Computed values

compound & symmetry & functional & mean atomic volume [Å^3/atom] \\
\hline
trigonal Ga$_2$Al$_4$AsSb$_5$ & P3m1 & r2SCAN & 28.2 \\